O10SbTa3 [No. 6] (+1.5% uniaxial strain parallel to [010]) was studied in DFT (PBE), where its unit-cell edge length a equals 3.876 angstrom, its lattice constant b equals 3.935 angstrom, its c lattice constant equals 13.15 angstrom, its mass per unit volume equals 6.829 g/cm^3, its average nearest-neighbor distance equals 1.954 angstrom and its shortest Sb–neighbor distance in the first coordination shell equals 1.948 angstrom.
Within PBE+U, ErGdSn [No. 194] is found to have a unit-cell edge length a of 5.390 angstrom and a c lattice constant of 6.596 angstrom.
Within DFT (PBE), Ho2S5V [No. 55] is found to have a unit-cell edge length a of 7.716 angstrom, a lattice constant b of 10.96 angstrom and a c lattice constant of 3.649 angstrom.
indium(II) telluride [No. 140] was studied in DFT (PBEsol), where its unit-cell edge length a equals 8.294 angstrom, its c lattice constant equals 7.083 angstrom, its mass per unit volume equals 6.609 g/cm^3 and its average nearest-neighbor distance equals 3.001 angstrom. Experimentally, InTe (I4/mcm) has a = 8.437, c = 7.139 Å (TlSe type, tetragonal) and a density of 6.29 g/cm³ (298 K).
Within r2SCAN meta-GGA, HfZr2Ti3N6 [C2/m] (-1.5% biaxial strain in the (001) plane) is found to have a unit-cell edge length a of 9.747 angstrom, a lattice constant b of 4.365 angstrom, a c lattice constant of 6.313 angstrom, a mass per unit volume of 7.661 g/cm^3, an average nearest-neighbor distance of 2.178 angstrom and a shortest N–neighbor distance in the first coordination shell of 2.165 angstrom.
Within DFT (PBE), InAl3P4 [P3m1] (+1% biaxial strain in the (11-20) plane) is found to have a unit-cell edge length a of 3.987 angstrom, a c lattice constant of 13.17 angstrom, a mass per unit volume of 2.952 g/cm^3, an average nearest-neighbor distance of 2.420 angstrom, a shortest P–neighbor distance in the first coordination shell of 2.395 angstrom and a longest P–X distance (X = first-shell neighbor) of 2.591 angstrom.
PbHgSe2 [P-6m2] (at 1 GPa) was studied in PBE+D3(BJ), where its unit-cell edge length a equals 4.305 angstrom, its c lattice constant equals 16.26 angstrom, its mass per unit volume equals 7.199 g/cm^3, its average nearest-neighbor distance equals 2.713 angstrom, its shortest Pb–neighbor distance in the first coordination shell equals 2.849 angstrom and its longest Pb–X distance (X = first-shell neighbor) equals 2.849 angstrom.
Within PBE+D3(BJ), NbS3SeW [No. 156] (+2% uniaxial strain parallel to [11-20]) is found to have a unit-cell edge length a of 3.263 angstrom, a c lattice constant of 12.11 angstrom, a mass per unit volume of 6.638 g/cm^3, an average nearest-neighbor distance of 2.453 angstrom, a shortest Nb–neighbor distance in the first coordination shell of 2.454 angstrom and a longest Nb–X distance (X = first-shell neighbor) of 2.468 angstrom.